Calculated properties

Q: What does HSE06 on r2SCAN geometries give for an In atom (bonded to 5 O; 3.92 Å from the defect) at an O vacancy (charge 0; the missing O was bonded to 1 In, 1 Ga and 1 Zn; nearest metals Zn at 1.4 Å, Ga at 1.7 Å, In at 1.9 Å, Zn at 2.8 Å and Zn at 3.4 Å) in a-InGaZnO₄ (low density, 5.53 g/cc) (remark: such values missed their lab check, which had only other elements; a learned potential made the glass; the sign means little, as η is near 1)?
A: The ¹¹⁵In nuclear quadrupole coupling constant (C_Q) is 263 MHz.